GGA-PBEsol predicts that adsorbed S* on the (111) facet of nickel (space group No. 225) (hcp-hollow adsorption of S at a close-packed step (type B, triangular microfacet), binding to 1 Ni in the edge row and 2 in the terrace, S–S spacing 7.3 Å along the step, unreconstructed vicinal (332) with 11.3 Å terraces) has a magnetic moment of S of 0.0 μB.